ThH2S in Pmmn
functional: DFT (r2SCAN)
G-modulus: 47 GPa
elastic modulus (E): 117 GPa

Mo3GeB4 in P-6m2, hexagonal
functional: DFT (r2SCAN)
magnetic moment per atom: 0.00 Bohr magnetons per atom

LiAgCuAlSe4 in I-4
functional: r²SCAN+rVV10
theoretical density: 4.79 g/cm³
decomposition energy (negative if stable): 126 meV/atom
cohesive energy: 3.51 eV atom⁻¹
N(EF): 0.74 per eV per atom

ScNiAl2 in Cmcm
functional: DFT (r2SCAN)
r2SCAN square-wire resistivity ρ (w = 8 nm, T = 300 K): 21.3 uOhm cm

MgIn in P4/mmm
functional: r²SCAN+rVV10
ΔHf: -0.14 eV atom⁻¹

Co3BeSi4 in R3m, rhombohedral
functional: isotropic Eliashberg theory in r²SCAN
r2SCAN-based critical temperature within the isotropic Migdal–Eliashberg formalism: 4.0 K

CoNi2 in Pnma, orthorhombic
functional: DFT (r2SCAN)
largest atomic magnetic moment: 2.01 μ_B
Js: 1.22 T
magnitude of the spin polarisation of the Fermi-level density of states: 59 %
energy by which FM order is favored over the best competing order: 96 meV per magnetic atom

WRe4Al4 in I4/mmm, (001) surface
functional: DFT (r2SCAN)
E_surf: 1.84 J m-2

CrZn7 in Fm-3m, cubic, double counting: fixed, bands: r2scan, kelvin: 600
functional: r²SCAN+DMFT at 600 K with a fixed double counting, paramagnetic, with an assumed rate for phonons
DMFT resistivity at 600 K: 87 uOhm cm

Hf2ZrB4 in Immm, orthorhombic, spin-orbit: if heavy
functional: the Boltzmann equation for a metal (on r²SCAN's electron-phonon coupling, with PBEsol's spin-orbit correction)
r2SCAN electron-phonon resistivity at 300 K, SOC-corrected where applicable: 15.10 uOhm cm
electrical resistivity due to phonon scattering at 300 K along the least resistive direction: 9.67 uOhm cm
maximum-to-minimum directional resistivity ratio: 2.33
electron MFP at 300 K (r²SCAN, incl. SOC correction if any): 12.0 nm
Drude relaxation time at 300 K (r2SCAN, with any spin-orbit correction): 18.2 fs
300 K resistivity of 8-nm-wide square nanowires from r2SCAN, corrected for spin-orbit interaction where applicable: 17.9 uOhm cm

NH4Na2Tl3Be2InAlF14 in P1, triclinic
functional: hybrid DFT (HSE06)
calculated Eg^dir: 4.93 eV

Nb6NiAl in Pm-3, cubic
functional: DFT (r2SCAN)
ΔHf: -0.13 eV atom⁻¹